DFT results

r2SCAN+rVV10 run on ClF₃ on an initially clean (110) surface of InP, coverage 0.68 × 10¹⁴ cm⁻², molecular state (remark: at best metastable, as a reacted form is lower in r2SCAN+rVV10) finished: shortest bond from adsorbate F to surface In = 2.23 Å, largest Δd(Cl-F) on adsorption = 0.254 Å